Neutral antisite Ba on the Zr sublattice in Zr2ScBa3O9 in P-3m1, #164 (relative to the pure elements, supercell of 30 atoms) was studied in MS-B86bl (remark: doubtful: it includes the strain energy of another functional's geometry), where its formation energy equals 7.59 eV.
Within optB88-vdW, As2SO in P-1 (remark: doubtful: it includes the strain energy of another functional's geometry) is found to have an excess enthalpy over a mechanical mixture of C2/m AsS and C2/m AsO of 31.49 meV atom⁻¹.
Pt incorporated on the Si sublattice in β1-Ni3Si (1-in-8 replacement) was studied in DFT-HSE06, where its density of states within about 0.4 eV of the Fermi energy equals 0.578 states/eV per atom.
Within DFT-r2SCAN, the (110) surface of Cu8Si in I4/mmm (16.0 Å film) is found to have a density of states within about 0.2 eV of the Fermi energy of 0.307 states/eV per atom.
A neutral Y-site vacancy (site 1 of 2) in InSc3Y2N6 in Pm, #6 (24-site supercell) was studied in DFT-r2SCAN, where its average outward displacement of the defect's nearest neighbors equals 0.099 angstrom and its displacement d_max of the most displaced host atom equals 0.179 angstrom.
Within DFT-HSE06, Hf incorporated on the La sublattice (site 1 of 2) in MnLa4OSe6 in P6_3mc, #186 (1-in-8 replacement) (remark: doubtful) is found to have a computed gap between the highest occupied and lowest unoccupied levels of 0.128 eV.
Within SevenNet-0 (machine-learned potential), Ca incorporated on the Mg sublattice (10-fold site) in Al4Mg8Ba in I4/mmm, #139 (1-in-32 replacement) is found to have a substitution energy E_sub of -0.05 eV.
the ScAsTe (010) surface in Pnma, #62 (5.8 Å thick) was studied in r2SCAN+SOC, where its workfunction equals 4.67 eV.